Task: estimate the r2SCAN result for Co3Fe (I4/mmm) (remark: without LO-TO splitting).
Answer: highest Γ-point phonon frequency 316 cm-1

Task: estimate the PBEsol result for Rh2Al2Ge (P-3m1).
Answer: density of states within about 0.4 eV of the Fermi energy 0.410 states/eV per atom